We ran HSE06 with spin-orbit coupling on Bi2GeO5 [Cmc21] and found that its bandgap calculated using HSE06 with SOC is 3.43 eV, its VB-edge spin splitting Δ$_v$ from HSE06 is 0.000 meV, its HSE06 k-linear spin-splitting coefficient at the VBM is 0.09 eV Å, its relative weight of the Rashba component in the HSE06 valence-band-edge spin texture is 64 %, its proportion of spin along one axis at the top of the valence band (HSE06 functional) is 98 % and its overall single-axis fraction of the VBM spin texture (HSE06) is 98 %. Experimentally, Bi2GeO5 (orthorhombic, Cmc21) has an optical gap of 3.35 eV (powder, nanostructure, from absorption edge near 370 nm, nanosheet microflowers, UV-vis diffuse reflectance).
When Ba2GeSe4 [Pnma] is calculated with r2SCAN+rVV10, the formation enthalpy is -1.57 eV per atom.
We ran a search for surface states (r2SCAN) on pyrochlore Ti$_2$Er$_2$O$_7$ (remark: 4f levels left out) and found that its calculated in-gap extent of unoccupied surface states below the bulk CBM is 0.06 eV, its calculated extent of occupied surface states into the band gap is 0.19 eV and its calculated combined extension of occupied and unoccupied surface states into the gap is 0.26 eV.
When AgMgY [P$\bar{6}$2m] is calculated with DFT (r2SCAN), the mass per unit volume is 5.21 g/cc, the formation energy with respect to competing phases is -23 meV atom⁻¹, the cohesive energy per atom is 3.19 eV per atom and the DOS at E$_F$ is 0.81 per eV per atom.